Simulation summary

At the HSE06 level, an In vacancy near the interface of pseudomorphic In0.5Ga0.5As on InP(001) (0.8 Å into the InP from interface 1, at a site bonded to 2 As + 2 P) (remark: one site in one model; one charge is only metastable; the defect moves or rebonds away from this site; not converged with the cell's size; this method missed its lab check; includes rebonding) shows an E<sub>T</sub>,vert(+2→+1) − E<sub>V</sub>(In<sub>0.5</sub>Ga<sub>0.5</sub>As) of 0.31 eV, an E<sub>rel</sub> (q: +2 → +1, after the vertical transition) of 0.66 eV and a ΔQ (+2/+1) of 30.1 amu^½ Å.
According to HSE06, a missing In atom near the interface of Al<sub>2</sub>O<sub>3</sub> on In<sub>0.5</sub>Ga<sub>0.5</sub>As(001) terminated by cations (Al<sub>2</sub>O<sub>3</sub> on the lower cation-terminated (001) side of In<sub>0.5</sub>Ga<sub>0.5</sub>As, interface 2, site 0.3 Å into the In<sub>0.5</sub>Ga<sub>0.5</sub>As with a coordination shell of 2 As and 3 O) (remark: one site in one model; one charge is only metastable; includes a wider rearrangement of the stack; not converged with the cell's size; this method missed its lab check; includes rebonding) has an E<sub>T</sub>,vert(-2→-1) − E<sub>V</sub>(In<sub>0.5</sub>Ga<sub>0.5</sub>As) of 0.29 eV, an E<sub>rel</sub> (q: -2 → -1, after the vertical transition) of 1.17 eV and a ΔQ (-1/-2) of 16.1 amu^½ Å.